Compound  Case  Method  Remark  Etch product desorption energy [eV]
surface-fluorinated monoclinic HfO₂(1̄11) (F coverage: 18.3 atoms/nm²)  reaction HfCl3* + F* → Hf vacancy + HfFCl3(g) at a top Hf atom (originally bonded to 6 F; already out on the surface, 6.3 Å from its lattice site), rebuilt surface geometry, in-plane cell area 1.31 nm²  r²SCAN+rVV10  not checked against measurements; the surface has many rebuilt forms, and lower ones may exist; the surface is metastable, as it has a lower form  2.43